Crystal & Symmetry & Functional & Mean atomic volume [Å3/atom] \\
\hline
monoclinic InPdIr & C2/m & r²SCAN & 16.2 \\